Computed values

indium dangling bond with two P neighbours and one O neighbour plus an added F atom, near a HfO2/InP(001) (In-terminated) interface, 1.0 Å into InP from its cation-terminated (001) underside, which forms interface 2 with HfO2 by HSE (remark: one site in one model; shallow levels aren't counted; a lower structure may be missing; the passivant doesn't stay bonded at the defect; the defect moves or rebonds away from this site; its depth differs with its charge) => lowest-energy charge state with the Fermi level at the InP valence band edge 2 e, charge state with the lowest formation energy for E_F at the CBM of InP 0.00 e